DFT results

compound & case & method & net magnetic moment of the simulation cell (spin only) [μB] & largest atomic spin magnetic moment [μB] \\
\hline
cation-ordered rock-salt trilithium niobate & P replacing O (next to 5 Li and 1 Nb), 1 in 16 & GGA-PBEsol & 1 & 0.424 \\